First-principles data

hybrid DFT (HSE06) predicts that MoCu2 in I4/mmm has a N(E) within ~0.2 eV of E_F of 0.509 states/eV per atom and a mean magnitude of the group velocity on the Fermi surface of 5.974 10⁵ m/s.